Formula & Symmetry & Method & Plasma energy ħω_p [eV] & r.m.s. Fermi speed [×10⁵ m/s] & ρ·λ [×10⁻¹⁶ Ω m²] & Smallest intraband plasma frequency [eV] & max. plasma freq. [eV] & ρ$_{0λ}$ along the best axis [×10⁻¹⁶ Ω m²] \\
\hline
Sr$_4$Pd & I4/mmm & r2SCAN+rVV10 & 2.39 & 3.72 & 36.1 & 2.22 & 2.71 & 28.3 \\
Al2 Au4 Cu1 Mg1 & R$\bar{3}$m & r²SCAN & 8.23 & 13.0 & 9.67 & 8.02 & 8.33 & 9.40 \\
Ta$_6$VW$_5$ & Immm & r²SCAN & 5.14 & 4.98 & 10.1 & 4.98 & 5.22 & 9.82 \\
Au$_2$GeP$_2$ & C2/m & r²SCAN & 3.01 & 4.71 & 28.2 & 2.59 & 3.61 & 20.1 \\
Sr2Co2As2N & C2/m & r²SCAN & 1.91 & 2.58 & 37.3 & 1.39 & 2.29 & 27.1 \\
La3NiAu3 & Imm2 & r²SCAN & 3.48 & 4.15 & 18.2 & 2.89 & 3.89 & 15.0 \\
La4As3Te & Pmmm & r2SCAN+rVV10 & 3.15 & 6.51 & 33.0 & 2.95 & 3.32 & 30.5 \\
TbPtP & P-6m2 & r²SCAN & 4.18 & 5.84 & 18.0 & 4.13 & 4.21 & 15.6 \\
Ir2ZnIn4 & R-3m & r²SCAN & 4.93 & 6.83 & 14.8 & 4.37 & 5.19 & 13.9 \\
FeRuRh6 & P4/mmm & r²SCAN & 4.64 & 3.26 & 8.59 & 4.58 & 4.67 & 8.18 \\
Sc$_2$Mg$_3$Zn$_2$ & Cmmm & r²SCAN & 3.14 & 3.64 & 20.6 & 2.06 & 3.97 & 14.2 \\
Hf4Bi2SbP & P-3m1 & r²SCAN & 2.39 & 4.32 & 40.3 & 2.10 & 2.52 & 36.4 \\
Zr$_3$Fe$_2$Pd$_2$As$_4$ & Pm & r²SCAN & 1.25 & 2.61 & 87.5 & 0.88 & 1.50 & 63.3 \\
La$_4$AuSe$_2$S & P2/m & r2SCAN+rVV10 & 2.66 & 3.03 & 23.7 & 2.19 & 3.25 & 16.5 \\
Ca$_3$Ag$_8$Bi & R3m & r²SCAN & 2.99 & 4.14 & 25.2 & 2.61 & 3.16 & 23.4 \\
Ta$_2$P$_5$ & Pnma & r²SCAN & 2.48 & 2.83 & 25.5 & 2.21 & 2.62 & 22.1 \\
LaNiSi$_2$ & Cmmm & r²SCAN & 3.88 & 4.72 & 16.6 & 2.40 & 4.69 & 12.1 \\
FeInO & P4/mmm & r2SCAN+rVV10 & 5.08 & 6.54 & 14.9 & 1.70 & 6.11 & 10.6 \\
Ta4MoCr & P4/mmm & r²SCAN & 5.86 & 5.20 & 7.91 & 3.30 & 6.79 & 5.85 \\
Hf$_2$Ti$_4$N$_3$S$_3$ & C2/c & r²SCAN & 3.51 & 3.79 & 15.7 & 2.56 & 3.94 & 12.8 \\
Hf$_2$TlC MAX phase & - & r²SCAN & 4.19 & 7.31 & 21.1 & 1.85 & 4.96 & 15.4 \\
Ca$_2$AuP & Amm2 & r²SCAN & 0.67 & 1.90 & 237 & 0.42 & 0.77 & 193 \\
Mg$_3$CoAl$_3$Ge$_2$ & P-62m & r²SCAN & 4.69 & 8.28 & 19.5 & 2.79 & 7.11 & 9.16 \\
RuV$_3$S$_6$ & P-1 & r²SCAN & 0.74 & 1.15 & 113 & 0.55 & 0.88 & 87.2 \\
CuIn3Ga3Ge2 & P-62m & r²SCAN & 6.97 & 9.83 & 10.5 & 6.96 & 6.99 & 10.4 \\
Hf$_2$Pt$_9$Sb & P4/mmm & r²SCAN & 2.23 & 3.32 & 34.9 & 1.48 & 2.53 & 27.3 \\
AgPd$_2$(PO$_4$)$_2$ & Fddd & r²SCAN & 0.91 & 0.94 & 68.6 & 0.36 & 1.18 & 48.1 \\
TaGa$_3$ & Imm2 & r²SCAN & 6.51 & 8.23 & 10.5 & 5.84 & 6.88 & 8.71 \\
Mg$_2$HfAl$_5$ & I4/mmm & r²SCAN & 4.94 & 7.02 & 15.2 & 4.73 & 5.04 & 14.8 \\
Sr$_3$Pt$_7$Cu$_2$ & R-3m & r²SCAN & 3.19 & 3.84 & 19.9 & 2.38 & 3.53 & 17.2 \\
La$_6$Ir$_2$O & P2$_1$/c & r²SCAN & 1.63 & 2.06 & 41.0 & 1.49 & 1.76 & 37.0 \\
Sr$_5$Rh$_3$ & P6$_3$/mcm & r²SCAN & 2.18 & 3.18 & 35.6 & 1.55 & 3.07 & 18.8 \\